[r2SCAN+rVV10] KHg2Cl5 in Cmcm: K 3p electron count per atom (filled states) = 6.0, mean energy of the filled potassium 3p states measured from the valence band edge = -11.85 eV, Hg 5d electron count per atom (filled states) = 10, mean energy of the filled mercury 5d states measured from the valence band edge = -5.30 eV, Cl 3p electron count per atom (filled states) = 5.6, mean energy of the filled chlorine 3p states measured from the valence band edge = -1.64 eV
[r2SCAN] sodalite-type Li4Al3Ge3O12Br: E above hull = 2 meV per atom, cohesion energy = 5.23 eV per atom, D_calc = 3.08 g cm⁻³